When the barium yttrium iron oxide BaYFe2O5 in Pmma, orthorhombic is calculated with r²SCAN+U, the electron band mass is 1.20 mₑ.

We ran r²SCAN on the Y-Rh-Ag-Au compound YRhAgAu in Pmmm, orthorhombic and found that its per-atom electron population of the occupied Au(5d) states is 9.6 and its Au 5d-band center vs. EF (occupied states) is -5.28 eV.

When the Mg-Zr-Pt compound Mg4ZrPt15 in P4/mmm, tetragonal is calculated with r²SCAN, the electronic density of states N(EF) with SO coupling is 0.85 per eV per atom and the E_coh (SOC) is 5.18 eV per atom.

When the Li-Mg-Pt-Al compound LiMgPtAl in F-43m, cubic is calculated with r²SCAN, the bare plasma frequency ωpl is 7.65 eV, the Fermi velocity vF (rms) is 10.4 ×10⁵ m/s and the bulk resistivity × electron mean free path is 8.94 ×10⁻¹⁶ Ω m².

We ran r²SCAN on the Au-Mn-Al compound Au2MnAl in P4/mmm, tetragonal and found that its L* is 83, its CIELAB red-green coordinate a* is 1, its yellowness (b*) is -1 and its chroma C* is 1.

We ran r²SCAN on Ba1 O5 Te1 Zn1 in C2/c, monoclinic and found that its D_calc is 5.91 g cm⁻³.

We ran r²SCAN+rVV10 on C22H16Cl2CuN8O8 in P-1, triclinic and found that its NN C–H separation is 1.08 angstrom, its NN C–N separation is 1.33 angstrom, its NN O–Cl separation is 1.44 angstrom and its NN Cu–N separation is 1.98 angstrom.

We ran r²SCAN on FrLiSO3·2H2O in Cm, monoclinic and found that its avg. Bader charge (Fr) is 0.91 e, its avg. Bader charge (Li) is 0.90 e, its avg. Bader charge (H) is 0.63 e, its avg. Bader charge (S) is 2.59 e and its avg. Bader charge (O) is -1.38 e.

We ran r²SCAN on the Ca-Ag-Au compound Ca2AgAu3 in Cm, monoclinic and found that its electric field gradient Vzz at Ag is 6.80 ×10²¹ V/m² and its asymmetry parameter η of the Ag EFG tensor is 0.39.

We ran HSE06 on C11H16NO5P in P21 and found that its calculated bandgap is 5.17 eV.

When ZnSO4 in Pnma is calculated with GW (G0W0 from r²SCAN), the calculated Eg^dir is 7.63 eV, the QP renormalization factor Z_VBM is 0.81, the Z(CBM) is 0.86, the calculated energy gap including spin-orbit interaction is 7.54 eV and the calculated min. direct gap (incl. SOC) is 7.63 eV.

When the La-Co-Ni-Ru compound La8CoNiRu2 in P2/m, monoclinic is calculated with r²SCAN, the Ni NQCC (absolute value) is 14.7 MHz, the highest NQR transition frequency for Ni is 8.22 MHz, the electric field gradient Vzz at Ru is 3.11 ×10²¹ V/m², the asymmetry parameter η of the Ru EFG tensor is 0.14, the Ru NQCC (absolute value) is 34.6 MHz and the highest NQR transition frequency for Ru is 10.3 MHz.

We ran r²SCAN+rVV10 shifted to the HSE06 gap on iron thiogallate (FeGa2S4) in P-3m1, trigonal and found that its zero-frequency electronic refractive index is 2.58, its electronic dielectric constant is 6.66, its real refractive index (589 nm) is 2.29, its long-wavelength Δn is 0.033, its Δn at 589 nm is 0.927 and its energy at which direct absorption first reaches 1 per micrometre is 1.90 eV.

We ran r²SCAN on the niobium vanadium boride NbVB3 in Cmcm, orthorhombic and found that its compression modulus is 292 GPa.

When the nickel aluminum silicide Ni4Al3Si in R3, rhombohedral is calculated with r²SCAN, the optical dielectric constant (real part, 633 nm) is 9.3 and the ε2 at 633 nm is 16.

When the silver gold fluoride Ag2AuF8 in C2/m, monoclinic is calculated with r²SCAN, the bare plasma frequency ωpl is 2.08 eV, the Fermi velocity vF (rms) is 3.52 ×10⁵ m/s, the bulk resistivity × electron mean free path is 40.3 ×10⁻¹⁶ Ω m², the minimum unscreened plasma frequency is 0.91 eV, the ωp,max is 3.11 eV and the product of resistivity and electron mean free path along the most favourable axis is 19.1 ×10⁻¹⁶ Ω m².

When C13H13ClN2O2 in P2_1, monoclinic is calculated with r²SCAN+rVV10, the per-atom electron population of the occupied C(2p) states is 2.7, the occupied C 2p band centre relative to the VBM is -5.04 eV, the per-atom electron population of the occupied H(1s) states is 0.6, the occupied H 1s band centre relative to the VBM is -6.12 eV, the per-atom electron population of the occupied O(2p) states is 4.7 and the occupied O 2p band centre relative to the VBM is -2.83 eV.

When KAt in Fm-3m is calculated with r²SCAN shifted to the HSE06 gap + spin-orbit coupling, the energy at which direct absorption first reaches 10 per micrometre is 4.36 eV, the α_dir(589 nm) is 0.00 per μm and the photovoltaic efficiency limit of a 0.5 μm film from direct optical transitions is 3.3 %.

When C12H14BiBr5N2 in P2_1/c, monoclinic is calculated with r²SCAN+rVV10, the Bi NQCC (absolute value) is 273 MHz and the highest NQR transition frequency for Bi is 45.3 MHz.

We ran r²SCAN+rVV10 on Br1 I2 Pd1 in Pmmn, orthorhombic and found that its atomic volume is 29.6 Å³ per atom.

When the lithium aluminum vanadium fluoride LiAlVF6 in P-31c, trigonal is calculated with r²SCAN+U, the energy above the ground-state hull is 61 meV atom⁻¹ and the D_calc is 3.40 g cm⁻³.

When the manganese iron aluminum carbide MnFe2AlC in C2/m, monoclinic is calculated with r²SCAN, the per-atom electron population of the occupied Mn(3d) states is 5.7, the Mn 3d-band center vs. EF (occupied states) is -2.60 eV, the per-atom electron population of the occupied Fe(3d) states is 6.6, the Fe 3d-band center vs. EF (occupied states) is -2.86 eV, the per-atom electron population of the occupied Al(3p) states is 2.6 and the Al 3p-band center vs. EF (occupied states) is -3.50 eV.

We ran r²SCAN on Nb2W3B2 in C2/m and found that its 46 component of the elastic stiffness tensor in Voigt notation is -12.3 GPa.

When the Pd-Pt-Sn compound Pd2PtSn2 in Cmc2_1, orthorhombic is calculated with r²SCAN, the NN Pd–Sn separation is 2.68 angstrom and the NN Pt–Sn separation is 2.68 angstrom.